compound; space group; functional; real part of the dielectric function at 633 nm; dielectric loss factor ε″ at 633 nm wavelength
Ir2Co3Ca2B4; Fmmm, no. 69; DFT (r2SCAN); 0.16; 20